VCr2Rh9 (P-3m1)
functional: PET-OMat-S (machine-learned potential)
formation energy: -0.20 eV/atom